Simulation summary

When a neutral Se-on-S antisite (site 1 of 3) in a sheet of Sn2S3Se (36-atom cell, from the pure elements) is calculated with r²SCAN+D3(BJ)-ATM (remark: doubtful: it includes the strain energy of another functional's geometry), the E_form is 0.23 eV.